Simulation summary

We ran r2SCAN+rVV10 on Pm-3m LaCd(110) on F-43m ScPdSb(110) and found that its smallest cross-interface atomic separation is 2.83 Å and its interface dipole is -0.602 eV.